Fe2PtNi3 (space group P4/mmm), -2.4% equibiaxial strain in (001) | DFT (r2SCAN) | density of states N(E) averaged over approximately EF ± 0.2 eV 0.847 states/eV per atom | spin polarization near the Fermi level -59.26 % | largest local spin magnetic moment μ_spin 2.900 μB
Y2ZnSi (space group P4/mmm), fixed La2ZnSi cell | hybrid DFT (HSE06) (remark: doubtful) | density of states N(E) averaged over approximately EF ± 0.2 eV 0.460 states/eV per atom
Nb5Co (space group Cmmm) | DFT (r2SCAN) | density of states N(E) averaged over approximately EF ± 0.2 eV 0.905 states/eV per atom
Hf4N3 (space group R-3m), under biaxial strain of +3% in the (0001) plane, other dimensions fixed | WC | density of states N(E) averaged over approximately EF ± 0.2 eV 0.373 states/eV per atom
ZrTi2V6 (space group C2/m) | DFT (PBEsol) | density of states N(E) averaged over approximately EF ± 0.2 eV 1.591 states/eV per atom
ScIrCoGe (space group F-43m), fixed ScIrCoSn cell | WC | density of states N(E) averaged over approximately EF ± 0.2 eV 0.376 states/eV per atom | ⟨vF⟩ 4.317 10⁵ m/s | spin polarization near the Fermi level 80.59 % | largest local spin magnetic moment μ_spin 1.122 μB
Co4Sn (space group R-3m) | DFT (LDA) | density of states N(E) averaged over approximately EF ± 0.2 eV 1.252 states/eV per atom | spin polarization near the Fermi level -68.21 % | largest local spin magnetic moment μ_spin 1.776 μB
ordered HfSe0.75Te1.25, ultrathin sheet | DFT (LDA) | density of states N(E) averaged over approximately EF ± 0.2 eV 0.219 states/eV per atom
RuIrCo4 (space group C2/m) | HSE03 (remark: doubtful: the cells may be in different spin or electronic states, so their differences needn't come from the stated change) | density of states N(E) averaged over approximately EF ± 0.2 eV 0.539 states/eV per atom | spin polarization near the Fermi level -46.51 % | largest local spin magnetic moment μ_spin 2.233 μB
Sc5Bi4Se (space group Immm) | SCAN | density of states N(E) averaged over approximately EF ± 0.2 eV 0.297 states/eV per atom
Nb2W5 (space group R-3m) | mBEEF | density of states N(E) averaged over approximately EF ± 0.2 eV 0.406 states/eV per atom
alpha-NbPd3 | DFT (PBEsol) | density of states N(E) averaged over approximately EF ± 0.2 eV 0.468 states/eV per atom | ⟨vF⟩ 4.580 10⁵ m/s